{"compound": "ordered Sc0.5In0.5N", "space_group": "No. 141", "system": "+1.5% biaxial strain in the (001) plane", "method": "DFT-PBEsol", "atomic volume [Å3/atom]": 12}
{"compound": "Ta6PtSn", "space_group": "No. 200", "method": "DFT (LDA)", "calculated E_gap [eV]": 0.0}
{"compound": "Au2Te2S", "space_group": "C2/m", "method": "DFT (LDA)", "remark": "doubtful: it relaxed to a cell whose proportions differ from the given one's by over 8%", "atomic volume [Å3/atom]": 24}
{"compound": "Sc2Zr3Zn2", "space_group": "No. 160", "method": "hybrid DFT (HSE06)", "remark": "doubtful: the average over energy may be far from the value at the Fermi level itself, and can even change the other way", "electronic density of states near the Fermi level (within about 0.2 eV) [states/eV per atom]": 0.298}